Computed values

According to DFT (PBEsol), Co substituting for Ru in a sheet of RuI3 (1 in 8) has a work function of 5.17 eV.
At the DFT (PBEsol) level, a neutral N interstitial in Hf3GaC2 [P63/mmc] (36-atom cell) shows a density of states within about 0.4 eV of the Fermi level of 0.256 states/eV per atom.
According to DFT (r2SCAN), K$_{2}$LiAgTiS$_{4}$ [P1] (remark: doubtful) has a hole mass (harmonic mean over directions) of 2.870 m_e.
At the HISS level, Y$_{5}$SnSe$_{4}$(100) [I4/m] (13.7 Å thick) (remark: doubtful) shows a density of states within about 0.2 eV of the Fermi level of 0.365 states/eV per atom.